Relaxed structures from a DFT study of interstitial C near the interface of SiO2 on 4H-SiC(1-100)

They can include metastable forms and reference structures, such as a clean host or a free molecule. Learned potentials proposed many of the starting structures, and made any amorphous part.

A periodic cell (C81H4O69Si112, net moment 2 μB), relaxed in r2SCAN:
266
Lattice="12.3112 0 0 0 10.0772 0 -0.1149 0.7693 25.09" pbc="T T T"
Si 7.681 5.183 0.222
Si 4.641 5.364 0.237
C 7.794 7.088 0.233
C 1.544 7.193 0.227
C 4.659 7.271 0.215
H 3.073 10.054 0.189
Si 10.802 5.161 0.349
Si 1.565 5.299 0.278
C 10.781 7.052 0.365
Si 3.07 2.799 1.13
C 6.154 4.609 1.123
C 9.215 4.561 1.147
Si 3.097 7.798 1.147
Si 6.214 7.817 1.094
Si 0.03 2.67 1.165
Si 6.146 2.725 1.165
Si 9.235 2.717 1.238
C 0.057 4.555 1.153
C 3.103 4.689 1.165
Si 0.016 7.773 1.171
Si 9.258 7.777 1.208
C 3.08 9.661 1.215
C 6.218 9.696 1.183
C 9.236 9.674 1.188
C 12.281 9.655 1.193
Si 4.635 0.229 2.036
C 1.57 2.111 2.044
C 4.594 2.126 2.014
Si 1.538 0.218 2.052
Si 7.715 0.219 2.106
Si 10.77 0.202 2.101
C 7.685 2.112 2.086
C 10.793 2.098 2.08
Si 0.024 5.218 2.939
Si 6.172 5.243 2.916
Si 9.232 5.231 2.932
Si 3.096 5.267 2.945
C 0.016 7.119 2.937
C 6.194 7.143 2.884
C 3.093 7.156 2.927
C 9.25 7.128 2.96
Si 1.554 2.725 3.827
Si 4.611 2.732 3.81
Si 7.699 2.728 3.846
Si 10.788 2.721 3.843
C 1.559 4.614 3.841
C 4.63 4.622 3.819
C 7.7 4.615 3.831
C 10.781 4.608 3.82
Si 10.791 7.749 3.841
Si 1.551 7.763 3.829
Si 4.642 7.772 3.798
Si 7.709 7.758 3.83
C 1.539 9.652 3.83
C 4.634 9.661 3.816
C 7.712 9.646 3.86
C 10.779 9.639 3.86
Si 0.009 0.201 4.732
Si 3.085 0.202 4.709
Si 6.164 0.206 4.719
Si 9.247 0.2 4.745
C 0.012 2.098 4.722
C 3.084 2.099 4.71
C 6.153 2.1 4.701
C 9.246 2.097 4.729
Si 1.543 5.242 5.62
Si 4.623 5.244 5.596
Si 7.702 5.244 5.607
Si 10.778 5.241 5.604
C 1.545 7.136 5.613
C 4.631 7.141 5.584
C 7.705 7.136 5.606
C 10.783 7.131 5.615
Si 0 2.721 6.496
Si 3.077 2.72 6.483
Si 6.158 2.72 6.471
Si 9.246 2.721 6.504
C -0.005 4.61 6.506
C 3.086 4.611 6.505
C 6.155 4.608 6.478
C 9.245 4.61 6.497
Si 0.003 7.757 6.511
Si 3.09 7.757 6.491
Si 6.166 7.76 6.485
Si 9.244 7.759 6.501
C 0.003 9.645 6.506
C 3.079 9.646 6.488
C 6.163 9.648 6.49
C 9.248 9.647 6.513
C 4.621 2.091 7.339
C 1.531 2.093 7.37
C 7.698 2.094 7.364
C 10.785 2.102 7.409
Si 1.539 10.276 7.385
Si 4.62 10.273 7.366
Si 7.703 10.277 7.38
Si 10.784 10.28 7.405
Si 6.15 5.236 8.248
Si -0.02 5.238 8.293
Si 3.082 5.234 8.293
Si 9.24 5.24 8.277
C -0.009 7.131 8.296
C 3.088 7.129 8.278
C 6.17 7.128 8.254
C 9.24 7.133 8.277
Si 1.515 2.708 9.141
Si 4.621 2.714 9.093
Si 7.691 2.718 9.135
C 7.684 4.605 9.111
C 4.621 9.625 9.134
Si 10.779 2.725 9.199
C 1.517 4.598 9.162
C 4.634 4.603 9.181
C 10.755 4.616 9.225
Si 4.646 7.741 9.153
Si 1.541 7.753 9.163
Si 7.702 7.758 9.159
Si 10.759 7.759 9.192
C 1.529 9.64 9.165
C 7.705 9.643 9.151
C 10.783 9.649 9.183
C 3.08 2.056 9.928
C 6.136 2.078 9.972
C 9.223 2.089 10.035
Si 3.085 10.235 10.024
Si 6.154 10.271 10.005
C 0.011 2.109 10.12
Si 0.003 10.282 10.091
Si 9.24 10.283 10.051
Si 1.505 5.242 10.931
Si 7.669 5.24 10.861
C 1.542 7.133 10.94
C 4.682 7.118 10.94
C 7.701 7.138 10.941
Si 4.668 5.225 10.997
Si 10.739 5.266 11.034
C 10.735 7.158 11
Si 3.057 2.705 11.627
Si 6.088 2.678 11.727
Si 9.231 2.69 11.811
C 3.053 4.593 11.762
C 9.14 4.568 11.796
Si 3.13 7.701 11.791
Si -0.006 7.774 11.813
Si 6.192 7.804 11.834
C 3.092 9.573 11.812
C 6.157 9.678 11.772
C 9.236 9.696 11.834
Si 0.004 2.76 11.94
C 6.226 4.552 11.872
C -0.026 4.657 11.941
Si 9.196 7.821 11.876
C 0.001 9.634 11.882
C 4.535 2.093 12.61
C 7.624 2.114 12.644
C 1.629 2.054 12.657
C 10.756 2.084 12.731
Si 1.581 10.228 12.7
Si 4.612 10.278 12.668
Si 7.668 10.326 12.682
Si 10.773 10.286 12.781
O 8.71 4.939 13.172
O 3.295 6.926 13.246
O -0.04 7.122 13.317
Si 7.165 4.441 13.541
Si 2.998 5.335 13.472
O 6.395 7.481 13.46
O 8.989 7.553 13.505
Si 0.091 5.524 13.625
H 10.687 2.466 13.76
O 7.324 2.827 13.9
O 2.133 2.525 13.959
Si 3.776 2.77 14.143
H 4.649 9.819 14.073
O 1.567 5.248 14.215
O 1.705 9.733 14.239
O 7.627 9.706 14.194
Si 7.669 8.075 14.331
O 10.79 9.759 14.33
O 4.007 4.399 14.351
O 11.357 5.14 14.792
O 6.637 5.092 14.887
O 4.186 2.063 15.512
O 2.761 7.747 15.742
Si 1.724 8.999 15.675
O 7.656 7.772 15.917
O 0.208 8.478 15.949
Si 11.163 9.373 15.86
Si 11.266 4.686 16.34
O 10.968 3.094 16.356
Si 6.043 5.16 16.386
O 5.038 6.43 16.409
O 9.937 8.681 16.625
O 11.542 0.622 16.671
Si 3.957 7.535 16.826
O 2.228 10.088 16.783
Si 4.12 2.824 16.942
O 5.374 3.817 16.992
O 2.823 3.779 17.091
O 0.363 4.927 17.139
O 10.031 5.408 17.074
O 4.588 9.034 17.101
Si 8.478 8.331 17.235
O 7.324 5.28 17.314
Si 11.559 2.016 17.407
Si 3.543 10.138 17.747
O 0.748 2.439 17.844
Si 1.421 3.915 17.864
O 7.7 9.611 17.913
O 4.115 1.564 17.966
Si 8.724 5.515 18.024
O 3.246 7.084 18.214
O 8.647 7.129 18.35
O 10.686 1.997 18.76
O 8.796 4.338 19.161
O 3.161 9.563 19.215
O 1.732 4.382 19.384
Si 7.888 10.187 19.452
Si 3.275 7.977 19.569
O 9.454 9.757 19.626
O 7.682 1.769 19.703
O 4.712 7.706 20.243
Si 11.005 2.076 20.349
Si 8.374 3.209 20.289
O 1.978 7.57 20.411
O 11.59 8.123 20.373
O 6.895 9.287 20.413
O 12.101 3.186 20.625
Si 10.57 9.352 20.722
Si 0.928 4.282 20.786
O 11.456 10.704 20.921
O 9.66 2.604 21.059
O 0.286 5.735 21.112
Si 0.534 7.338 21.08
Si 6.046 8.05 21.085
O 6.883 6.669 21.274
O 7.686 4.177 21.439
O 1.849 3.667 21.979
O 9.613 9.012 21.968
Si 7.776 5.643 22.175
O 9.218 6.441 22.32
O 0.63 7.924 22.572
O 5.529 8.41 22.562
O 3.96 4.798 22.792
Si 9.355 7.895 23.072
O 2.973 8.984 23.119
Si 2.5 4.205 23.334
C 4.482 5.719 23.566
Si 1.44 8.808 23.636
Si 4.504 8.968 23.651
O 0.8 10.323 23.678
O 7.386 5.454 23.754
O 4.979 10.543 23.777
O 7.675 0.926 23.874
O 10.53 0.889 23.894
O 1.568 5.422 23.863
O 7.996 8.249 23.926
H 10.72 5.51 24.027
O 10.649 8.127 24.032
Si 12.02 1.054 24.566
Si 6.204 1.155 24.576
Si 9.106 1.226 24.607
O 2.835 3.21 24.585
O -0.047 2.677 24.768
O 6 2.768 24.769
O 9.124 2.848 24.826

A periodic cell (C81H4O69Si112, charge +2), relaxed in r2SCAN:
266
Lattice="12.3112 0 0 0 10.0772 0 -0.1149 0.7693 25.09" pbc="T T T"
C 4.606 7.149 0.093
C 1.544 7.127 0.205
H 3.068 9.987 0.168
Si 1.486 5.225 0.32
Si 10.825 5.108 0.383
C 10.893 6.997 0.375
Si 7.669 5.034 0.617
Si 3.049 2.742 1.092
C 6.062 4.469 1.127
C 3.08 4.627 1.15
Si 3.08 7.705 1.113
Si 6.067 7.684 1.063
C 6.239 9.56 1.13
Si 0.031 2.619 1.178
Si 6.122 2.596 1.182
C 0.011 4.501 1.24
C 9.252 4.494 1.218
Si 0.093 7.73 1.212
Si 9.468 7.837 1.165
C 3.079 9.573 1.186
C 9.248 9.649 1.162
C 12.291 9.603 1.195
Si 9.23 2.619 1.269
Si 4.616 0.133 2.024
C 4.572 2.026 1.996
C 1.569 2.05 2.038
Si 7.705 0.128 2.103
Si 1.552 0.163 2.053
Si 10.8 0.166 2.117
C 7.673 2.026 2.089
C 10.787 2.047 2.089
C 6.168 7.052 2.837
Si 3.076 5.2 2.923
Si 6.111 5.154 2.948
C 3.084 7.093 2.903
C 9.214 7.084 2.85
Si 0.011 5.17 2.992
Si 9.236 5.184 3.005
C 0.022 7.072 2.955
Si 1.55 2.675 3.827
Si 4.592 2.656 3.808
C 4.594 4.547 3.821
C 1.551 4.563 3.85
C 7.679 4.561 3.825
Si 1.559 7.715 3.843
Si 4.612 7.711 3.794
Si 7.683 7.708 3.799
Si 10.801 7.72 3.834
C 1.538 9.602 3.824
C 4.63 9.595 3.8
C 7.702 9.584 3.843
Si 7.685 2.661 3.859
Si 10.777 2.672 3.866
C 10.767 4.565 3.858
C 10.771 9.595 3.853
Si 0.011 0.159 4.738
Si 3.08 0.152 4.712
Si 6.152 0.152 4.718
Si 9.235 0.152 4.748
C 3.074 2.044 4.707
C 6.14 2.045 4.694
C 9.233 2.049 4.729
C 0.006 2.055 4.717
Si 1.539 5.2 5.632
Si 4.605 5.193 5.606
Si 7.684 5.199 5.62
Si 10.765 5.201 5.637
C 1.542 7.094 5.613
C 4.624 7.09 5.568
C 7.697 7.09 5.568
C 10.761 7.092 5.592
Si -0.006 2.687 6.502
Si 3.069 2.68 6.488
Si 6.147 2.679 6.476
Si 9.235 2.683 6.516
C -0.012 4.577 6.509
C 3.076 4.57 6.507
C 6.142 4.567 6.473
C 9.229 4.573 6.499
Si -0.004 7.724 6.507
Si 3.085 7.719 6.497
Si 6.158 7.721 6.476
Si 9.228 7.725 6.497
C -0.004 9.609 6.498
C 3.076 9.606 6.481
C 6.157 9.607 6.478
C 9.237 9.61 6.504
C 4.614 2.057 7.335
C 1.523 2.061 7.364
C 7.687 2.061 7.36
C 10.776 2.071 7.402
Si 1.534 10.244 7.386
Si 4.615 10.24 7.366
Si 7.694 10.245 7.382
Si 10.776 10.249 7.406
C 6.167 7.101 8.241
Si -0.026 5.213 8.3
Si 3.076 5.208 8.3
Si 6.142 5.209 8.252
Si 9.229 5.215 8.286
C -0.02 7.106 8.284
C 3.086 7.102 8.272
C 9.23 7.108 8.266
Si 1.51 2.688 9.142
Si 4.615 2.694 9.095
Si 7.684 2.698 9.138
C 7.675 4.585 9.108
C 4.618 9.604 9.125
C 7.699 9.623 9.146
Si 10.774 2.705 9.201
C 1.512 4.578 9.158
C 4.629 4.583 9.177
C 10.749 4.597 9.219
Si 1.535 7.734 9.159
Si 4.644 7.721 9.152
Si 7.695 7.739 9.161
Si 10.749 7.74 9.192
C 1.524 9.62 9.155
C 10.776 9.628 9.173
C 3.075 2.04 9.921
C 6.131 2.063 9.968
C 9.217 2.074 10.027
Si 3.082 10.22 10.018
Si 6.148 10.257 10.004
C 0.007 2.093 10.113
Si -0.004 10.267 10.085
Si 9.236 10.268 10.051
Si 1.503 5.234 10.929
Si 7.663 5.233 10.861
C 1.537 7.125 10.93
C 4.682 7.111 10.935
C 7.697 7.131 10.941
Si 4.666 5.218 10.999
Si 10.737 5.258 11.032
C 10.729 7.15 10.997
Si 3.057 2.702 11.622
Si 6.086 2.679 11.726
Si 9.229 2.69 11.804
C 3.051 4.59 11.753
C 9.139 4.565 11.784
Si 3.125 7.698 11.784
Si -0.01 7.77 11.81
Si 6.189 7.803 11.839
C 3.091 9.569 11.798
C 6.154 9.675 11.766
C 9.236 9.694 11.833
Si 0.005 2.76 11.938
C 6.223 4.551 11.869
C -0.026 4.655 11.932
Si 9.191 7.818 11.886
C -0.005 9.631 11.869
C 4.535 2.091 12.6
C 7.624 2.124 12.636
C 1.631 2.057 12.651
C 10.754 2.092 12.717
Si 1.578 10.233 12.676
Si 4.607 10.278 12.663
Si 7.666 10.339 12.669
Si 10.776 10.298 12.777
O 8.714 4.95 13.154
O 3.289 6.93 13.239
O -0.039 7.122 13.313
Si 7.173 4.452 13.541
Si 2.998 5.339 13.464
O 6.392 7.502 13.467
O 8.98 7.572 13.519
Si 0.093 5.523 13.616
H 10.682 2.475 13.745
O 7.328 2.837 13.892
O 2.146 2.517 13.954
Si 3.789 2.781 14.134
H 4.638 9.82 14.067
O 1.568 5.244 14.206
O 1.696 9.736 14.204
O 7.623 9.742 14.184
O 4.023 4.412 14.328
Si 7.66 8.115 14.337
O 10.823 9.828 14.341
O 11.353 5.131 14.772
O 6.672 5.132 14.884
O 4.236 2.117 15.511
O 2.774 7.816 15.743
Si 1.739 9.069 15.665
O 7.638 7.887 15.939
Si 11.18 9.489 15.884
O 0.221 8.595 16.001
Si 11.271 4.79 16.348
Si 6.083 5.24 16.383
O 5.069 6.506 16.395
O 10.902 3.22 16.489
O 9.937 8.798 16.618
O 11.494 0.74 16.726
O 2.269 10.208 16.703
Si 3.985 7.611 16.808
Si 4.164 2.913 16.923
O 2.871 3.879 17.044
O 5.425 3.897 16.998
O 10.076 5.621 17.04
O 0.394 5.026 17.103
O 4.607 9.114 17.099
Si 8.476 8.501 17.22
O 7.367 5.387 17.313
Si 11.583 2.131 17.466
Si 3.558 10.247 17.693
O 0.802 2.534 17.792
Si 1.464 4.014 17.805
O 7.762 9.828 17.902
O 4.147 1.659 17.957
Si 8.767 5.714 17.983
O 3.276 7.158 18.202
O 8.639 7.311 18.343
O 10.831 2.146 18.9
O 3.096 9.685 19.146
O 8.905 4.594 19.177
O 1.766 4.466 19.332
Si 7.908 10.456 19.418
Si 3.238 8.113 19.505
O 7.797 2.041 19.694
O 9.415 9.929 19.739
O 4.683 7.927 20.215
Si 8.48 3.469 20.279
O 1.944 7.698 20.347
O 11.548 8.271 20.422
O 6.791 9.679 20.359
Si 11.115 2.262 20.487
Si 1.073 4.419 20.782
Si 10.552 9.512 20.79
O 0.038 3.195 20.875
O 7.098 7.078 20.878
Si 6.052 8.344 20.923
O 0.262 5.82 20.997
Si 0.516 7.419 21.015
O 11.403 0.776 21.088
O 9.766 2.929 21.108
O 7.701 4.483 21.402
O 2.214 4.106 21.914
Si 7.77 6.03 21.898
O 9.621 9.097 22.074
O 9.264 6.526 22.389
O 0.65 7.889 22.546
O 5.625 8.445 22.501
Si 9.6 7.926 23.123
O 2.977 8.946 23.061
Si 2.462 4.429 23.464
C 6.853 6.496 23.565
Si 1.448 8.764 23.612
Si 4.505 8.942 23.564
O 3.623 5.53 23.684
O 5.805 5.821 23.699
O 0.822 10.284 23.685
O 4.971 10.51 23.744
O 7.698 0.83 23.855
O 10.541 0.853 23.904
O 1.143 5.236 23.978
H 10.665 5.462 24.064
O 10.89 8.118 24.067
O 8.457 8.143 24.415
Si 6.214 1.075 24.542
O 2.812 3.208 24.536
Si 12.043 1.014 24.568
Si 9.116 1.212 24.579
C 7.322 7.343 24.692
O -0.072 2.631 24.785
O 6.038 2.685 24.766
O 9.091 2.829 24.821
Si 4.438 5.992 25.061

A periodic cell (C81H4O69Si112, charge +1, net moment 1 μB), relaxed in r2SCAN:
266
Lattice="12.3112 0 0 0 10.0772 0 -0.1149 0.7693 25.09" pbc="T T T"
Si 7.661 5.2 0.201
Si 4.63 5.34 0.234
C 7.795 7.101 0.226
C 1.552 7.187 0.207
C 4.656 7.255 0.187
H 3.095 10.05 0.177
Si 1.532 5.296 0.319
Si 10.793 5.188 0.357
C 10.784 7.077 0.355
Si 6.152 2.721 1.146
C 6.143 4.606 1.104
C 9.203 4.582 1.129
C 3.096 4.679 1.147
Si 3.108 7.795 1.138
Si 6.213 7.813 1.085
C -0.005 9.707 1.15
Si 9.224 2.744 1.218
Si 3.091 2.789 1.161
C 0.032 4.595 1.212
Si 0.024 7.79 1.151
Si 9.258 7.791 1.201
C 3.091 9.662 1.202
C 6.228 9.692 1.162
C 9.256 9.692 1.157
Si 0.048 2.747 1.26
Si 4.65 0.224 2.029
C 4.608 2.123 2.013
C 10.803 2.111 2.037
Si 1.56 0.228 2.054
Si 7.723 0.225 2.089
Si 10.779 0.215 2.079
C 1.574 2.124 2.06
C 7.693 2.12 2.071
Si 6.166 5.249 2.906
Si 3.097 5.275 2.944
Si 9.224 5.251 2.927
C 6.194 7.148 2.872
C 9.252 7.146 2.949
C 0.02 7.153 2.924
C 3.096 7.161 2.914
Si 0.014 5.254 2.98
Si 4.62 2.738 3.813
Si 7.701 2.738 3.837
Si 10.793 2.741 3.843
C 1.559 4.632 3.843
C 4.629 4.627 3.81
C 7.697 4.625 3.817
C 10.772 4.626 3.823
Si 1.559 7.778 3.828
Si 4.646 7.778 3.795
Si 7.709 7.768 3.824
Si 10.791 7.77 3.837
C 1.546 9.666 3.82
C 4.641 9.667 3.806
C 7.719 9.656 3.842
C 10.788 9.659 3.836
Si 1.557 2.744 3.852
Si 0.014 0.214 4.729
Si 3.095 0.212 4.708
Si 6.171 0.213 4.713
Si 9.251 0.212 4.733
C 0.012 2.113 4.718
C 3.09 2.109 4.707
C 6.16 2.108 4.693
C 9.252 2.109 4.71
Si 1.548 5.257 5.63
Si 4.625 5.253 5.596
Si 7.701 5.254 5.603
Si 10.774 5.255 5.612
C 1.549 7.15 5.605
C 4.633 7.149 5.576
C 7.708 7.146 5.594
C 10.787 7.146 5.604
Si 0.001 2.735 6.502
Si 3.082 2.731 6.488
Si 6.163 2.729 6.47
Si 9.251 2.732 6.501
C -0.004 4.624 6.503
C 3.089 4.62 6.503
C 6.157 4.616 6.47
C 9.244 4.621 6.492
Si 0.007 7.769 6.51
Si 3.095 7.767 6.491
Si 6.17 7.769 6.481
Si 9.246 7.77 6.496
C 0.007 9.657 6.497
C 3.084 9.656 6.48
C 6.169 9.657 6.48
C 9.254 9.659 6.499
C 4.627 2.1 7.334
C 1.534 2.104 7.366
C 7.703 2.103 7.355
C 10.786 2.113 7.403
Si 1.544 10.286 7.385
Si 4.626 10.282 7.363
Si 7.708 10.286 7.375
Si 10.788 10.291 7.403
Si 6.154 5.245 8.247
C 6.174 7.137 8.245
Si -0.017 5.249 8.297
Si 3.085 5.244 8.297
Si 9.242 5.25 8.278
C -0.005 7.141 8.29
C 3.091 7.138 8.272
C 9.245 7.143 8.268
Si 1.519 2.718 9.145
Si 4.625 2.723 9.094
Si 7.696 2.726 9.134
C 7.687 4.613 9.106
Si 4.651 7.75 9.15
C 4.626 9.634 9.126
C 7.71 9.652 9.143
Si 10.782 2.735 9.201
C 1.52 4.608 9.163
C 4.638 4.612 9.176
C 10.759 4.625 9.223
Si 1.545 7.763 9.164
Si 7.706 7.766 9.154
Si 10.763 7.769 9.19
C 1.533 9.65 9.159
C 10.788 9.658 9.176
C 3.085 2.065 9.926
C 6.14 2.086 9.968
C 9.227 2.098 10.03
Si 3.09 10.244 10.022
Si 6.159 10.279 10.002
Si 9.244 10.291 10.049
C 0.014 2.118 10.118
Si 0.007 10.291 10.091
Si 7.672 5.247 10.859
Si 1.508 5.25 10.939
C 1.547 7.141 10.938
C 4.688 7.125 10.932
C 7.706 7.146 10.932
Si 4.673 5.232 10.997
Si 10.745 5.273 11.039
C 10.741 7.166 10.994
Si 3.063 2.712 11.63
Si 6.092 2.684 11.728
Si 9.235 2.695 11.811
C 3.06 4.599 11.762
C 9.145 4.574 11.794
Si 3.137 7.709 11.788
Si -0.002 7.781 11.813
Si 6.197 7.81 11.829
C 3.098 9.581 11.806
C 6.162 9.684 11.767
C 9.241 9.703 11.829
Si 0.007 2.768 11.946
C 6.231 4.558 11.867
Si 9.201 7.828 11.87
C 0.005 9.641 11.879
C -0.024 4.666 11.955
C 4.54 2.099 12.613
C 7.629 2.118 12.641
C 1.633 2.059 12.657
C 10.758 2.089 12.732
Si 1.586 10.233 12.699
Si 4.617 10.284 12.667
Si 7.673 10.33 12.68
Si 10.777 10.29 12.783
O 8.716 4.942 13.17
O 3.311 6.934 13.24
O -0.039 7.13 13.317
Si 7.17 4.445 13.538
Si 3.012 5.344 13.473
O 6.401 7.482 13.45
O 8.995 7.554 13.495
Si 0.102 5.538 13.647
H 10.689 2.472 13.76
O 7.328 2.831 13.895
O 2.134 2.532 13.958
H 4.655 9.819 14.069
Si 3.777 2.775 14.152
O 1.584 5.263 14.217
O 1.715 9.725 14.232
O 7.632 9.705 14.19
Si 7.674 8.074 14.323
O 10.796 9.755 14.329
O 4.013 4.403 14.357
O 6.629 5.095 14.877
O 11.409 5.176 14.858
O 4.172 2.066 15.523
O 2.775 7.735 15.735
Si 1.737 8.987 15.668
O 7.665 7.762 15.907
O 0.219 8.467 15.943
Si 11.174 9.362 15.857
O 11.035 3.094 16.36
Si 11.325 4.687 16.397
Si 6.059 5.141 16.386
O 5.051 6.408 16.433
O 9.945 8.675 16.628
O 11.564 0.609 16.669
Si 3.959 7.509 16.828
O 2.246 10.078 16.773
Si 4.141 2.803 16.966
O 5.397 3.797 16.995
O 10.084 5.388 17.142
O 4.595 9.002 17.119
O 2.848 3.75 17.181
O 0.404 4.902 17.247
Si 8.482 8.318 17.226
O 7.366 5.247 17.281
Si 11.578 1.997 17.413
Si 3.553 10.114 17.748
O 0.755 2.399 17.917
O 7.694 9.595 17.903
O 4.152 1.529 17.972
Si 1.449 3.866 17.96
Si 8.739 5.501 18.033
O 3.224 7.056 18.207
O 8.643 7.118 18.345
O 10.653 1.971 18.737
O 8.776 4.333 19.187
O 3.139 9.541 19.211
Si 7.87 10.178 19.436
O 1.774 4.273 19.511
Si 3.26 7.955 19.554
O 9.438 9.744 19.624
O 7.649 1.757 19.685
O 4.706 7.697 20.22
Si 10.955 2.045 20.324
Si 8.342 3.189 20.288
O 1.964 7.546 20.405
O 11.575 8.086 20.394
O 6.881 9.284 20.409
O 12.001 3.203 20.612
Si 10.559 9.331 20.706
Si 0.882 4.22 20.855
O 11.448 10.685 20.904
O 9.611 2.541 21.059
Si 0.532 7.304 21.08
Si 6.042 8.029 21.052
O 0.3 5.699 21.168
O 6.91 6.663 21.222
O 7.677 4.157 21.463
O 9.604 9.011 21.965
O 1.626 3.513 22.162
Si 7.758 5.639 22.158
O 9.204 6.424 22.371
O 4.165 5.558 22.505
O 0.637 7.89 22.579
O 5.534 8.33 22.555
Si 9.339 7.902 23.07
O 2.995 8.966 23.094
C 4.432 5.243 23.604
Si 1.471 8.781 23.607
Si 4.529 8.952 23.62
O 0.85 10.323 23.63
Si 1.538 3.659 23.744
O 7.284 5.499 23.731
O 5.017 10.519 23.738
O 7.705 0.943 23.851
O 10.588 1.008 23.878
O 7.984 8.272 23.923
O 1.313 5.237 23.989
H 10.762 5.521 24.042
O 10.635 8.168 24.029
Si 12.078 1.042 24.51
Si 6.225 1.146 24.552
Si 9.124 1.262 24.586
O 0.201 2.791 24.576
O 2.762 3.103 24.645
O 6.015 2.754 24.758
O 9.134 2.884 24.802
